| compound | symmetry | method | result |
|---|---|---|---|
| Ca₄P₆N₁₂S | I4̄3m | DFT-r2SCAN | 1D u_rms(Ca) at 298 K 0.092 angstrom; 1D u_rms(P) at 298 K 0.059 angstrom; 1D u_rms(N) at 298 K 0.085 angstrom; 1D u_rms(S) at 298 K 0.099 angstrom |
| BaMg₂P₂O₈ | R3̄ | DFT-r2SCAN | 1D u_rms(Ba) at 298 K 0.095 angstrom; 1D u_rms(Mg) at 298 K 0.076 angstrom; 1D u_rms(P) at 298 K 0.064 angstrom; 1D u_rms(O) at 298 K 0.082 angstrom |
| Sr₅Sb₃ | P6₃/mcm | r²SCAN+rVV10 | 1D u_rms(Sr) at 298 K 0.130 angstrom; 1D u_rms(Sb) at 298 K 0.106 angstrom |
| CuLaOS | P4/nmm | DFT-r2SCAN | 1D u_rms(La) at 298 K 0.074 angstrom; 1D u_rms(Cu) at 298 K 0.143 angstrom; 1D u_rms(O) at 298 K 0.082 angstrom; 1D u_rms(S) at 298 K 0.096 angstrom |